Calculated properties

| Crystal | Case | Theory | Remark | Result |
|---|---|---|---|---|
| model ruthenium native oxide, disordered RuO₂ on Ru(0001), OH density 3.8 per nm² | reaction O-[C4H12NSi]* + Hf(NMe2)4 → O-Hf(NMe2)3* + [C4H12NSi]NMe2 (Hf(NMe2)4 = tetrakis(dimethylamido)hafnium) at a full inhibitor layer of bis(dimethylamino)dimethylsilane (bound by SiMe2(NMe2)2 + H* → SiC4H12N* + C2H7N; 1.9 per nm²), 1.57 nm² cell | optB88-vdW//r2SCAN+rVV10 | not checked against measurements; from a constrained structure, not a true saddle; its electronic state is in doubt; one patch of a glass that a learned potential made | transition-state energy (relative to the separated reactants) 0.16 eV; activation barrier (from the adsorbed state) 1.29 eV |
| TiN (100), bare | reaction [CH3O]* + Mo(CO)6 → [CH3O]Mo(CO)5* + CO at a full inhibitor layer of trimethoxy(propyl)silane (bound by Si(nPr)(OMe)3 → SiC5H13O2* + CH3O*; 1.7 per nm²), 1.78 nm² cell, gas at 10 Pa | transition-state theory on optB88-vdW//r2SCAN+rVV10 | not checked against measurements; an unconfirmed saddle; with estimated vibrations | Arrhenius activation energy of the reaction from the adsorbed state (250 °C) 1.18 eV; log10 of the rate constant of the reaction from the adsorbed state in s⁻¹ (250 °C) 1.7; log10 of the reverse rate constant in s⁻¹ (250 °C) 9.6; log10 of the reaction probability per collision (250 °C) -10.4 |
| a-HfO₂ (6.7 OH/nm²) | (cyclopentadienyl)tris(dimethylamido)zirconium adsorbed on a full inhibitor layer of butanethiol (bound by BuSH + OH* → C4H9S* + H2O; 3.3 per nm²), less one molecule per cell,, 1.19 nm² cell | transition-state theory on optB88-vdW//r2SCAN+rVV10 | not checked against measurements; one patch of a glass that a learned potential made; with estimated vibrations | Arrhenius activation energy of molecular desorption (250 °C) 1.17 eV; log10 of the rate constant of molecular desorption in s⁻¹ (150 °C) 5.1; log10 of the rate constant of molecular desorption in s⁻¹ (250 °C) 7.8; log10 of the rate constant of molecular desorption in s⁻¹ (350 °C) 9.6 |
| clean Cu(111) | reaction [C2H5O]* + Hf(NMe2)4 → NMe2* + [C2H5O]Hf(NMe2)3 (Hf(NMe2)4 = tetrakis(dimethylamido)hafnium) at a full inhibitor layer of ethanol (bound by EtOH → C2H5O* + ½ H2; 4.7 per nm²), 1.48 nm² cell | r2SCAN+rVV10 | not checked against measurements; from a constrained structure, not a true saddle; the top may be a constrained point on the way into the layer | transition-state energy (relative to the separated reactants) 0.01 eV |
| bare Mo(110) | reaction C3H4F3S* → C3H4F3* + S* at a full inhibitor layer of CF3C2H4SH (bound by CF3C2H4SH → C3H4SF3* + ½ H2; 5.9 per nm²), 1.54 nm² cell | r2SCAN+rVV10 | this method missed its lab check on layers' densities and losses; the top and products are at different molecules of the layer | activation barrier 0.74 eV |
| clean W(110) | reaction HfCl4 → HfCl3* + Cl* at a full inhibitor layer of acetone (bound by acetone → C3H5O* + ½ H2; 4.7 per nm²), 1.48 nm² cell | r2SCAN+rVV10 | - | reacting Hf-Cl distance at the transition state 3.34 Å; reacting Cl-W distance at the transition state 2.46 Å |
| clean Pt(111) | reaction Ru(acac)3 → Ru(acac)2* + acac* (Ru(acac)3 = tris(acetylacetonato)ruthenium), 1.67 nm² cell | RPBE//r2SCAN+rVV10 | r2SCAN+rVV10 missed its lab check on barriers; a higher saddle may lie on the way; its electronic state is in doubt; the adsorbed molecule has a nearly broken bond; the saddle may be that of another motion | activation barrier (from the adsorbed state) 1.01 eV |
| bare Ru(0001) | dicobalt hexacarbonyl tert-butylacetylene adsorbed on a full inhibitor layer of butanethiol (bound by BuSH → C4H9S* + ½ H2; 5.7 per nm²), 1.57 nm² cell | r2SCAN+rVV10 | - | shortest distance from the molecule's H to an inhibitor's H 2.21 Å; height of the precursor's Co above the undisturbed layer's top heavy atom 3.4 Å; net Bader charge of the adsorbed molecule -0.15 e |
| a-SiO₂ (4.1 OH/nm²) | reaction O-H* + Ru(tmm)(CO)3 → O-Ru(CO)3(tmm·H)* (Ru(tmm)(CO)3 = tricarbonyl(trimethylenemethane)ruthenium) at a full inhibitor layer of (dimethylamino)dimethyl(3,3,3-trifluoropropyl)silane (bound by SiMe2(C2H4CF3)(NMe2) + H* → SiC5H10F3* + C2H7N; 2.1 per nm²), 1.45 nm² cell | optB88-vdW//r2SCAN+rVV10 | not checked against measurements; from a constrained structure, not a true saddle; one patch of a glass that a learned potential made; the slab has a lower form | transition-state energy (relative to the separated reactants) 0.74 eV; activation barrier (from the adsorbed state) 1.58 eV; shift of the transition-state energy by the inhibitor (inhibited less uninhibited surface, each at its best site) 0.84 eV |
| hydroxylated monoclinic ZrO2(-111), with 4.5 bridging OH per nm², carrying the product of O-H* + Ru(EtCp)(dmpd) → O-Ru(EtCp)* + Hdmpd | reaction Ru(EtCp)* + H2 → RuH* + EtCpH, 1.33 nm² cell | ωB97M-V//r2SCAN+rVV10 | not checked against measurements; a barrierless path may exist; from a constrained structure, not a true saddle | transition-state energy (relative to the separated reactants) 0.22 eV |
| bare a-Al₂O₃ | reaction Ru(tmm)(CO)3 → Ru(tmm)(CO)2* + CO (Ru(tmm)(CO)3 = tricarbonyl(trimethylenemethane)ruthenium) at a full inhibitor layer of (dimethylamino)trimethylsilane (bound by SiMe3(NMe2) → SiC4H12N* + CH3*; 0.9 per nm²), 1.11 nm² cell | rev-vdW-DF2//r2SCAN+rVV10 | not checked against measurements; an unconfirmed saddle; one patch of a glass that a learned potential made | transition-state energy (relative to the separated reactants) 0.83 eV; activation barrier (from the adsorbed state) 1.62 eV; shift of the transition-state energy by the inhibitor (inhibited less uninhibited surface, each at its best site) 0.63 eV |
| Si(100)-(2×1), with one NH2 and one H on each dimer, and every NH2 on the same side of the row | reaction [C4H9S]* + HfCl4 → Cl* + [C4H9S]HfCl3 at a full inhibitor layer of butanethiol (bound by BuSH + NH2* → C4H9S* + NH3; 3.4 per nm²), 1.18 nm² cell | HSE06-D3(BJ)//r2SCAN+rVV10 | not checked against measurements; an unconfirmed saddle | transition-state energy (relative to the separated reactants) 0.32 eV; activation barrier (from the adsorbed state) 1.40 eV |
| amorphous MoO3 with 4.1 OH per nm² (a model of molybdenum's native oxide) | reaction Ru(cymene)(chd) → Ru(cymene)* + chd (Ru(cymene)(chd) = (1,3-cyclohexadiene)(p-cymene)ruthenium), 1.46 nm² cell | r2SCAN+rVV10 | not checked against measurements; one patch of a glass that a learned potential made | reaction energy (from the separated reactants to the separated products) -0.80 eV |
| Si₀.₅Ge₀.₅(100) carrying OH on the Si and H on the Ge of each dimer, alternately on either side of the row | reaction O-[C3H9Si]* + MoO2Cl2 → O-MoOCl2(O[C3H9Si])* at a full inhibitor layer of (dimethylamino)trimethylsilane (bound by SiMe3(NMe2) + H* → SiC3H9* + C2H7N; 3.3 per nm²), 1.22 nm² cell | r2SCAN+rVV10 | not checked against measurements; one random arrangement of the alloy | reaction energy (from the separated reactants to the adsorbed products) 0.69 eV |
| hydroxylated hexagonal La₂O₃(0001) (10.0 OH/nm²) | reaction [C6H5N]H* + Hf(NMe2)4 → [C6H5N]Hf(NMe2)3* + HNMe2 (Hf(NMe2)4 = tetrakis(dimethylamido)hafnium) at a full inhibitor layer of aniline (bound by aniline + OH* → C6H6N* + H2O; 3.3 per nm²), 1.20 nm² cell | rev-vdW-DF2//r2SCAN+rVV10 | not checked against measurements; a higher saddle may lie on the way; an unconfirmed saddle; other bonds change too; the slab has a lower form; the surface has many forms, and lower ones may exist; the true top may be higher | transition-state energy (relative to the separated reactants) 1.02 eV; activation barrier (from the adsorbed state) 1.69 eV |
| Cu₂O(100) with 5.6 bridging OH per nm² (a model of copper's native oxide), carrying the product of O-H* + MoOF₄ → O-MoOF₃* + HF | reaction MoOF3* + H2 → MoHF3(OH)*, 1.43 nm² cell, gas at 10 Pa | transition-state theory on optB88-vdW//r2SCAN+rVV10 | not checked against measurements; the precursor's own reaction is doubtful; with estimated vibrations | log10 of the rate constant of the reaction from the adsorbed state in s⁻¹ (250 °C) -5.6 |